## trigonal SrMgCoF6 (P-31c, No. 163), (10-10) facet, terminated by Co (out of MgCo) over a half-occupied layer of F, a half-occupied layer of F, Mg (out of MgCo) and Sr2F4
r2SCAN+U results
outer atoms move out from slab middle (Co): -0.26 Å

## tetragonal MnCoGa (I4mm, No. 107), (101) facet, terminated by a half-occupied layer of Mn over Co
DFT (r2SCAN) results
work function: 3.9 eV

## monoclinic yttrium oxide fluoride (YOF) (P21/c, No. 14), fluorine vacancy defect (Vac_F)
hybrid DFT (HSE06) results
remark: further charges may be stable
transition level above valence band (+1/0): 4.45 eV
transition level below conduction band (+1/0): 2.21 eV
transition level above valence band (0/-1): 5.44 eV
transition level below conduction band (0/-1): 1.22 eV

## orthorhombic Mg2ZnSe2S (Cmc21, No. 36), fluorine atom occupying a selenium lattice site (F_Se)
r2SCAN with HSE06 band edges results
unpaired electrons (charge +1): 0.00
unpaired electrons (charge 0): 1
unpaired electrons (charge -1): 0.00

## tetragonal Be2SnSiAs4 (I-4, No. 82), silicon on the beryllium site (Si_Be), at (0, 0, 0) on Wyckoff site 2a, growth optimized to form this defect
r2SCAN with HSE06 band edges results
remark: further charges may be stable
formation energy with Fermi level in mid gap: 1.20 eV

## NiAs-type CuSn (P63/mmc, No. 194), (0001) facet, terminated by Sn over Cu
DFT (r2SCAN) results
work function: 4.5 eV

## hexagonal cadmium(II) telluride, tellurium self-interstitial (Te_i)
r2SCAN+rVV10 with HSE06 band edges results
transition level above valence band (+1/0): 0.37 eV
transition level below conduction band (+1/0): 1.24 eV

## tetragonal Ca4AsNSe (I4mm, No. 107), (110) facet, terminated by a half-occupied layer of Ca over Ca2AsNSe, from the bulk band edges
hybrid DFT (HSE06) results
electron affinity: 0.7 eV

## tetragonal Ca2Pd3GaSi4 (P-4m2, No. 115), (001) facet, terminated by Pd over 2 Si and, on the other side, terminated by Ca over Si
DFT (r2SCAN) results
mean surface energy: 1.34 J/m²
mean tensile surface stress averaged over directions: 1.4 N/m

## Pb0.733Cu0.267S (Fm-3m, No. 225), random alloy
r2SCAN+rVV10 results
remark: The cell didn't keep the structure that is given, since its atoms moved up to 1.3 Å from their sites, so its values are those of a distorted form
mixing energy: 90.3 meV/atom
interaction parameter: 0.924 eV per shared site
density: 7.02 g/cm³
volume above Vegard's law: 5.8 %

## rhombohedral Cs2LiScCl6 (R-3m, No. 166), lithium vacancy defect (Vac_Li)
DD-RSH-CAM results
remark: further charges may be stable
transition level above valence band (+1/-1): 1.72 eV
transition level below conduction band (+1/-1): 6.05 eV

## orthorhombic calcium silicon nitride (CaSiN2) (Pbca, No. 61), silicon on the nitrogen site (Si_N), growth environment most conducive to this defect, lattice site 8c (0.15, 0.72, 0.04)
r2SCAN with HSE06 band edges results
remark: further charges may be stable
formation energy with Fermi level in mid gap: 4.26 eV

## zircon-type scandium orthoarsenate (I41/amd, No. 141), (100) facet, terminated by O over ScAsO2, from the bulk band edges
DFT (r2SCAN) results
electron affinity: 3.7 eV

## orthorhombic lanthanum scandium oxide, oxygen vacancy defect (Vac_O), Wyck. 4c, x/a = 0.47, y/b = 0.25, z/c = 0.6
r2SCAN with HSE06 band edges results
remark: further charges may be stable
unpaired electrons (charge +2): 0.00
unpaired electrons (charge +1): 1
unpaired electrons (charge 0): 0.00

## triclinic C26H22Bi2Br6S4 (P-1, No. 2), (010) facet, terminated by H over H, C, H, H, CHS, 2 C (out of C2Br) and C and, on the other side, terminated by Br (out of C2Br) over 2 Br, H, H, C, Bi, Bi, H, H and CHS
r2SCAN+rVV10 results
mean surface energy: 0.17 J/m²
filled surface states above valence top: 0.28 eV
empty surface states below conduction bottom: 0.18 eV
mean tensile surface stress averaged over directions: 0.0 N/m

## trigonal Na14Cd2O9 (P-3, No. 147), oxygen vacancy defect (Vac_O), at (0, 0, 0) on Wyckoff site 1a, growth optimized to form this defect
r2SCAN with HSE06 band edges results
remark: further charges may be stable
formation energy with Fermi level at valence band top (charge +2): -2.11 eV
formation energy with Fermi level at valence band top (charge +1): -0.61 eV
formation energy with Fermi level at valence band top (charge 0): 1.90 eV